Simulation summary

| crystal | space group | functional | result |
|---|---|---|---|
| Tl<sub>2</sub>CaInBr<sub>5</sub> | Cmc2<sub>1</sub> | r2SCAN+rVV10 | mean Bader atomic volume of thallium 32.9 Å³; mean Bader atomic volume of calcium 13.7 Å³; mean Bader atomic volume of indium 33.4 Å³; mean Bader atomic volume of bromine 39.0 Å³ |
| LaMgGeF | P4/nmm | r²SCAN | mean Bader atomic volume of lanthanum 21.4 Å³; mean Bader atomic volume of magnesium 6.7 Å³; mean Bader atomic volume of germanium 39.2 Å³; mean Bader atomic volume of fluorine 13.2 Å³ |
| NbIrZn<sub>2</sub> | F-43m | r²SCAN | mean Bader atomic volume of niobium 13.4 Å³; mean Bader atomic volume of iridium 21.5 Å³; mean Bader atomic volume of zinc 12.2 Å³ |
| RbTlPb2I6 | R3 | r2SCAN+rVV10 | mean Bader atomic volume of rubidium 30.7 Å³; mean Bader atomic volume of thallium 35.6 Å³; mean Bader atomic volume of lead 26.7 Å³; mean Bader atomic volume of iodine 54.3 Å³ |
| BaHfSe<sub>2</sub>S | P4/mmm | r2SCAN+rVV10 | mean Bader atomic volume of barium 28.5 Å³; mean Bader atomic volume of hafnium 12.3 Å³; mean Bader atomic volume of selenium 32.5 Å³; mean Bader atomic volume of sulfur 28.9 Å³ |
| MgCd<sub>2</sub>O<sub>3</sub> | Cmc2<sub>1</sub> | r²SCAN | mean Bader atomic volume of magnesium 5.1 Å³; mean Bader atomic volume of cadmium 17.1 Å³; mean Bader atomic volume of oxygen 16.0 Å³ |
| Cu<sub>2</sub>MnSnSe<sub>2</sub>S<sub>2</sub> | C2 | r²SCAN | mean Bader atomic volume of copper 14.6 Å³; mean Bader atomic volume of manganese 14.7 Å³; mean Bader atomic volume of tin 20.2 Å³; mean Bader atomic volume of selenium 29.7 Å³; mean Bader atomic volume of sulfur 25.9 Å³ |
| Y<sub>9</sub>Pt<sub>13</sub> | C2/m | r²SCAN | mean Bader atomic volume of yttrium 14.3 Å³; mean Bader atomic volume of platinum 24.4 Å³ |
| YPu<sub>2</sub>F<sub>11</sub> | Ibam | r2SCAN+U | mean Bader atomic volume of yttrium 11.9 Å³; mean Bader atomic volume of plutonium 15.8 Å³; mean Bader atomic volume of fluorine 15.4 Å³ |
| Ca<sub>3</sub>Sn<sub>2</sub>N<sub>2</sub> | P2<sub>1</sub>/m | r²SCAN | mean Bader atomic volume of calcium 14.1 Å³; mean Bader atomic volume of tin 34.8 Å³; mean Bader atomic volume of nitrogen 19.1 Å³ |
| Sr2Au4Sn3Sb | P-4m2 | r²SCAN | mean Bader atomic volume of strontium 20.6 Å³; mean Bader atomic volume of gold 28.2 Å³; mean Bader atomic volume of tin 24.3 Å³; mean Bader atomic volume of antimony 27.8 Å³ |
| Ti2AuGa2 | P4/mbm | r²SCAN | mean Bader atomic volume of titanium 11.6 Å³; mean Bader atomic volume of gold 24.4 Å³; mean Bader atomic volume of gallium 16.9 Å³ |
| TaNb<sub>6</sub>Ir | Pm-3 | r²SCAN | mean Bader atomic volume of tantalum 20.2 Å³; mean Bader atomic volume of niobium 16.2 Å³; mean Bader atomic volume of iridium 24.4 Å³ |
| K3Np2PuS6 | C2/m | r2SCAN+rVV10 | mean Bader atomic volume of potassium 20.9 Å³; mean Bader atomic volume of neptunium 21.2 Å³; mean Bader atomic volume of plutonium 21.0 Å³; mean Bader atomic volume of sulfur 32.7 Å³ |
| C<sub>13</sub>H<sub>15</sub>NO<sub>4</sub>Zn | P-1 | r2SCAN+rVV10 | mean Bader atomic volume of nitrogen 13.3 Å³; mean Bader atomic volume of hydrogen 6.1 Å³; mean Bader atomic volume of zinc 10.3 Å³; mean Bader atomic volume of carbon 9.3 Å³; mean Bader atomic volume of oxygen 15.3 Å³ |
| ZrPdAl | P-62m | r²SCAN | mean Bader atomic volume of zirconium 14.5 Å³; mean Bader atomic volume of palladium 27.1 Å³; mean Bader atomic volume of aluminum 11.5 Å³ |